First-principles data

InGaZnO$_{4}$ (amorphous), O atom (bonded to 1 In, 1 Ga and 2 Zn at 1.98 to 2.28 Å), melt-quench model no. 2, without defects; HSE06 on r2SCAN geometries (remark: such values missed their lab check; a learned potential made the glass); quadrupole coupling C_Q of ¹⁷O: -2.97 MHz